polar orthorhombic Hf₀.₅Zr₀.₅O₂(001) thin film (space group Pca2_1) with silicon-terminated CoSi₂(001) top and bottom electrodes shorted together, 8 cation planes thick, ordered alloy, fluorite-type CoSi2 strained to fit the film, abrupt single-domain model, polarization counted from cubic fluorite, with 1/2 O removed and 1/2 F added for each outermost cation at its top interface, polarized away from the top interface, planes counted from the interface that the polarization points away from
functional: r2SCAN+rVV10
remark: not checked against measurements; the electrode is strained by up to 5.1%
density of states at the Fermi level in cation plane 7: 0.0043 per eV per cation
density of states at the Fermi level in cation plane 8: 0.12 per eV per cation

shorted FeCAP made of (001)-oriented Pca21 Hf₀.₅Zr₀.₅O₂ and (111)-oriented, niobium-terminated NbN electrodes, 8 cation planes thick, ordered alloy, rock-salt NbN strained to fit the film, abrupt single-domain model, polarization counted from cubic fluorite, polarized from bottom to top, with one O moved from the film's outermost layer into the electrode at the bottom interface, one per 79 Å², neutral cell, planes counted from the interface that the polarization points away from
functional: r2SCAN+rVV10
remark: not checked against measurements; an electrode reconstructed; the defect may be spread over several sites
density of states at the Fermi level in cation plane 7: 0.048 per eV per cation
density of states at the Fermi level in cation plane 8: 0.16 per eV per cation

tetragonal P4mm BaTiO₃(001) ferroelectric capacitor with Pt(001) electrodes under short-circuit boundary conditions, 17 cation planes thick, ending in TiO2, fcc Pt strained to fit the film, abrupt single-domain model, with Sn in place of all the outermost cations at its top interface, polarized toward the top interface, reached by spontaneous reversal from the opposite polarity, planes counted from the interface that the polarization points away from
functional: r2SCAN+rVV10
remark: not checked against measurements
density of states at the Fermi level in cation plane 7: 5.9e-06 per eV per cation
density of states at the Fermi level in cation plane 8: 6.8e-08 per eV per cation
density of states at the Fermi level in cation plane 9: 1.5e-06 per eV per cation
density of states at the Fermi level in cation plane 10: 8.5e-08 per eV per cation
density of states at the Fermi level in cation plane 11: 1.9e-05 per eV per cation
density of states at the Fermi level in cation plane 12: 4.3e-06 per eV per cation

orthorhombic (Pca2_1) ZrO₂(001) ferroelectric capacitor with W(110) electrodes at zero bias, 8 cation planes thick, bcc W strained to fit the film, abrupt single-domain model, polarization counted from cubic fluorite, with 1 O added for each outermost cation at its top interface, polarized toward the top interface, planes counted from the interface that the polarization points away from
functional: r2SCAN+rVV10
remark: not checked against measurements
density of states at the Fermi level in cation plane 7: 0.0027 per eV per cation
density of states at the Fermi level in cation plane 8: 0.052 per eV per cation

wurtzite-type Al₀.₆₇Sc₀.₃₃N(0001) capacitor with Ta-terminated TaN(111) electrodes at zero bias, 8 cation planes thick, ordered alloy with zigzag chains of the rarer cation, rock-salt TaN strained to fit the film, abrupt single-domain model, polarized from bottom to top, with one N moved from the film's outermost layer into the electrode at the top interface, one per 55 Å², neutral cell, planes counted from the interface that the polarization points away from
functional: r2SCAN+rVV10
remark: not checked against measurements; the electrode is strained by up to 5.4%; an electrode reconstructed; the defect may be spread over several sites
density of states at the Fermi level in cation plane 7: 0.017 per eV per cation
density of states at the Fermi level in cation plane 8: 0.066 per eV per cation

a shorted capacitor of polar (Pca21) HfO2 (001) between Ti-ended TiN(111) electrodes, 8 cation planes thick, rock-salt TiN strained to fit the film, abrupt single-domain model, polarization counted from cubic fluorite, polarized from bottom to top, with one O moved from the film's outermost layer into the electrode at the top interface, one per 79 Å², neutral cell, planes counted from the interface that the polarization points away from
functional: r2SCAN+rVV10
remark: not checked against measurements; an electrode reconstructed; the defect may be spread over several sites
density of states at the Fermi level in cation plane 7: 0.027 per eV per cation
density of states at the Fermi level in cation plane 8: 0.31 per eV per cation

a shorted capacitor of polar (Pca21) Hf0.5Zr0.5O2 (001) between Ti-ended TiN(111) electrodes, 8 cation planes thick, ordered alloy, rock-salt TiN strained to fit the film, abrupt single-domain model, polarization counted from cubic fluorite, with Al in place of the metal of the electrode's first plane at its top interface, polarized toward the top interface, planes counted from the interface that the polarization points away from
functional: r2SCAN+rVV10
remark: not checked against measurements; the film became distorted at an interface
density of states at the Fermi level in cation plane 7: 0.077 per eV per cation
density of states at the Fermi level in cation plane 8: 0.17 per eV per cation

wurtzite-type Al₀.₆₇Sc₀.₃₃N(0001) capacitor with Ti-terminated TiN(111) electrodes at zero bias, 8 cation planes thick, ordered alloy with zigzag chains of the rarer cation, rock-salt TiN strained to fit the film, abrupt single-domain model, polarized from bottom to top, with one added N atom in the layer of cation plane 3 from the bottom, one per 55 Å², neutral cell, planes counted from the interface that the polarization points away from
functional: r2SCAN+rVV10
remark: not checked against measurements; the electrode is strained by up to 5.6%
density of states at the Fermi level in cation plane 7: 0.0071 per eV per cation
density of states at the Fermi level in cation plane 8: 0.025 per eV per cation